Co3NiGe4 (R3), +1.6% biaxial strain in the (0001) plane by PBE (remark: doubtful: the k-mesh, or the interpolation on it, may be too coarse) -> near-Fermi-level density of states (DOS, window half-width ≈ 0.2 eV) 0.442 states/eV per atom
Cr3TiO6 (R3), uniaxial strain ∥ [1-100]: +2%, transverse dimensions constant by PBEsol -> magnetic moment 0.20 μB/atom